DFT results

| formula | space group | system | theory | remark | result |
|---|---|---|---|---|---|
| TaNbWMo | F-43m | - | HISS | - | D(E) averaged from about 0.2 eV below to about 0.2 eV above EF 0.662 states/eV per atom; Fermi-surface average of vF 7.262 10⁵ m/s |
| Ga3AlNAs3 | Amm2 | - | LDA | - | D(E) averaged from about 0.2 eV below to about 0.2 eV above EF 0.119 states/eV per atom |
| PtAg₃ | No. 221 | at 2 GPa | SCAN | doubtful | D(E) averaged from about 0.2 eV below to about 0.2 eV above EF 0.264 states/eV per atom |
| Ti6PtAu | Pm-3 | on the lattice of Ti6PtIn | HSE06 | - | D(E) averaged from about 0.2 eV below to about 0.2 eV above EF 0.761 states/eV per atom |
| NbNi₂ | No. 63 | (001) biaxial strain, ε = +1.6% | r²SCAN | - | D(E) averaged from about 0.2 eV below to about 0.2 eV above EF 0.681 states/eV per atom; ΔE vs. the undeformed cell 7.723 meV atom⁻¹; mean in-plane stress (negative in compression) 5.320 GPa |
| CoNiW₂P₄ | No. 164 | - | OFR2 | - | D(E) averaged from about 0.2 eV below to about 0.2 eV above EF 0.323 states/eV per atom |
| K₆Cd₃O | No. 12 | - | HSE03 | - | D(E) averaged from about 0.2 eV below to about 0.2 eV above EF 0.466 states/eV per atom |
| NbNiPd | No. 107 | - | r2SCAN+rVV10 | - | D(E) averaged from about 0.2 eV below to about 0.2 eV above EF 0.576 states/eV per atom; Fermi-surface average of vF 3.625 10⁵ m/s |
| Cu₂Ag₂SnSb | No. 99 | - | r²SCAN | - | D(E) averaged from about 0.2 eV below to about 0.2 eV above EF 0.293 states/eV per atom |
| PtSe₂ | No. 166 | at 0.5 GPa | rVV10 | - | D(E) averaged from about 0.2 eV below to about 0.2 eV above EF 0.096 states/eV per atom |
| hcp Ag | P63/mmc | -1% biaxial strain in the (11-20) plane | LDA | - | D(E) averaged from about 0.2 eV below to about 0.2 eV above EF 0.268 states/eV per atom; Fermi-surface average of vF 13.76 10⁵ m/s; ΔE vs. the undeformed cell 1.873 meV atom⁻¹; mean in-plane stress (negative in compression) -1.616 GPa |
| Sc₄RhIn | No. 123 | - | r²SCAN | - | D(E) averaged from about 0.2 eV below to about 0.2 eV above EF 0.481 states/eV per atom; spin polarization ratio near the Fermi energy 5.07 %; maximum spin magnetic moment on a single atom 0.566 μ_B |
| TaMoNiPt | Pmmm | - | LDA | - | D(E) averaged from about 0.2 eV below to about 0.2 eV above EF 0.737 states/eV per atom; Fermi-surface average of vF 3.890 10⁵ m/s |
| MoPd₄ | No. 166 | (0001) biaxial strain, ε = -1.5% | TM | - | D(E) averaged from about 0.2 eV below to about 0.2 eV above EF 1.293 states/eV per atom; ΔE vs. the undeformed cell 10.11 meV atom⁻¹; mean in-plane stress (negative in compression) -7.352 GPa |
| Ti₂Nb₂CN₃ | No. 38 | - | r2SCAN+rVV10 | - | D(E) averaged from about 0.2 eV below to about 0.2 eV above EF 0.666 states/eV per atom |
| Pt₃Rh | No. 187 | lattice parameters set to Pt₃Au values | r²SCAN | - | D(E) averaged from about 0.2 eV below to about 0.2 eV above EF 1.276 states/eV per atom; Fermi-surface average of vF 3.918 10⁵ m/s; spin polarization ratio near the Fermi energy -3.20 %; maximum spin magnetic moment on a single atom 1.346 μ_B; orientationally averaged unscreened plasma frequency 7.008 eV; unscreened plasma energy in the basal plane 7.524 eV |
| LuB₂C₂ | No. 127 | - | MS-B86bl | - | D(E) averaged from about 0.2 eV below to about 0.2 eV above EF 0.160 states/eV per atom |
| YCu₂Al | No. 166 | - | optB88-vdW | - | D(E) averaged from about 0.2 eV below to about 0.2 eV above EF 0.403 states/eV per atom; Fermi-surface average of vF 6.101 10⁵ m/s |
| SrAu2Si2 | I4/mmm | - | HLE17 | - | D(E) averaged from about 0.2 eV below to about 0.2 eV above EF 0.302 states/eV per atom |
| SrMgNiGa | R3m | - | LDA | - | D(E) averaged from about 0.2 eV below to about 0.2 eV above EF 0.572 states/eV per atom; Fermi-surface average of vF 4.911 10⁵ m/s |
| Ti₃WCN₃ | No. 123 | - | mBEEF | - | D(E) averaged from about 0.2 eV below to about 0.2 eV above EF 0.439 states/eV per atom |
| Ti2Co3Al | R-3m | on the lattice of Sc2Co3Al | HSE06 | doubtful: it relaxed to a cell whose proportions differ from the given one's by over 8% | D(E) averaged from about 0.2 eV below to about 0.2 eV above EF 0.454 states/eV per atom |
| AlTaGe | No. 129 | - | PBEsol | - | D(E) averaged from about 0.2 eV below to about 0.2 eV above EF 0.417 states/eV per atom; C11 140.9 GPa; C12 154.0 GPa; C13 78.78 GPa; C33 303.0 GPa; C44 48.07 GPa |
| Sr₂TiRuO₆ | No. 87 | at 20 GPa | PBEsol | - | D(E) averaged from about 0.2 eV below to about 0.2 eV above EF 0.348 states/eV per atom; spin polarization ratio near the Fermi energy -18.07 %; maximum spin magnetic moment on a single atom 0.959 μ_B |